crystal	symmetry	system	method	remark	result
cubic copper	No. 225	Pt impurity on the (111) surface, close-packed A step (square microfacet), unreconstructed vicinal (557) surface, terrace width 12.4 Å, one Pt per 7.6 Å of step length	r2SCAN+rVV10 on rescaled PBEsol geometries	this method missed its lab check; the binding is too near zero to tell its sign	step binding energy (most stable step site vs. most stable terrace site, positive if the step is favored) 0.05 eV; change in step energy per unit length on moving Pt from the terrace to the step -6 meV/Å; base-10 logarithm of the occupation of the most favourable step site relative to the most favourable terrace site (dilute Boltzmann approximation, 25 °C) 0.8; base-10 logarithm of the occupation of the most favourable step site relative to the most favourable terrace site (dilute Boltzmann approximation, 200 °C) 0.5; base-10 logarithm of the occupation of the most favourable step site relative to the most favourable terrace site (dilute Boltzmann approximation, 400 °C) 0.4
cubic nickel monoaluminide	No. 221	N atom adsorption on the (110) surface, non-reconstructed (5 4 1̄) slab, steps ∥ [11̄1], 10.5 Å terraces, 9.9 Å of step per N atom	RPBE on rescaled PBEsol geometries	the same calculation in r2SCAN+rVV10 missed its lab check	step binding energy (most stable step site vs. most stable terrace site, positive if the step is favored) 0.27 eV; change in step energy per unit length on moving N from the terrace to the step -27 meV/Å; base-10 logarithm of the occupation of the most favourable step site relative to the most favourable terrace site (dilute Boltzmann approximation, 25 °C) 4.6; base-10 logarithm of the occupation of the most favourable step site relative to the most favourable terrace site (dilute Boltzmann approximation, 200 °C) 2.9; base-10 logarithm of the occupation of the most favourable step site relative to the most favourable terrace site (dilute Boltzmann approximation, 400 °C) 2.0